Computed values

Calculations on a sulfur atom occupying a selenium lattice site (next to 2 Hf and 1 Te) in a sheet of HfSe4Te (1 out of 24) with HISS yield a conduction band minimum below the vacuum level of 4.6 eV.